Calculated properties

Calculations on orthorhombic SnGe2SiO8 (space group Cmmm, orthorhombic) (+1.6% [010] uniaxial strain) with mBJ yield an effective mass of electrons of 0.32 mₑ.

Calculations on InScN2 (space group P-3m1) with GGA-PBEsol yield an effective mass of electrons of 0.17 mₑ.

With GGA-PBEsol, we obtain for monoclinic FeLiBr2I2 (space group C2, monoclinic) (remark: doubtful) an effective mass of electrons of 3.79 mₑ.

With TPSS, we obtain for tetragonal K2O8IBr (space group I-4m2, tetragonal) an effective mass of electrons of 0.77 mₑ.

Calculations on rhombohedral CeNF (space group R-3m, rhombohedral) (at the lattice parameters of ThNF) with r2SCAN+D3(BJ) (remark: doubtful) yield an effective mass of electrons of 7.57 mₑ.

With MGGAC, we obtain for Pb2HfZrF12 (space group C222) (remark: doubtful) an effective mass of electrons of 1.72 mₑ.

With r²SCAN, we obtain for MgIn2HfO6 (space group R-3) (-1.5% uniaxial strain along [1-100]) an effective mass of electrons of 0.35 mₑ.

Calculations on Ba2CdS3 (space group P-3m1) with TASK yield an effective mass of electrons of 0.48 mₑ.

Calculations on CdBe4S3Te2 (space group Imm2) (+3.38% shear strain between [001] and [100]) with r²SCAN yield an effective mass of electrons of 0.64 mₑ.

Calculations on tetragonal TiZr3Ba4O12 (space group P4/mmm, tetragonal) (at p = 2 GPa) with r²SCAN yield an effective mass of electrons of 0.77 mₑ.

Calculations on tetragonal SrNa2SiSe4 (space group I-42m, tetragonal) with WC yield an effective mass of electrons of 0.21 mₑ.

Calculations on C2H9N5S7 (space group P-1) with r2SCAN+D3(BJ) (remark: doubtful) yield an effective mass of electrons of 3.03 mₑ.

With r²SCAN, we obtain for rhombohedral SbInF6 (space group R-3, rhombohedral) (-2.25% (0001) biaxial strain, out-of-plane dimension fixed) an effective mass of electrons of 0.62 mₑ.

Calculations on C2N4O4S3 (space group C2/c) (at 4.5 GPa) with rVV10 (remark: doubtful) yield an effective mass of electrons of 2.26 mₑ.

As measured, unstrained Ar (solid, Fm-3m) has an electron mass of 0.45 m_e (from Wannier series of CH3I impurity, impurity exciton spectra). Calculations on fcc Ar (space group Fm-3m, cubic) (+1.6% (111) biaxial strain, out-of-plane dimension fixed) with GLLB-SC yield an effective mass of electrons of 0.65 mₑ.

With SOGGA, we obtain for triclinic C8H6O4S2W (space group P-1, triclinic) (at p = 1 GPa) an effective mass of electrons of 2.94 mₑ.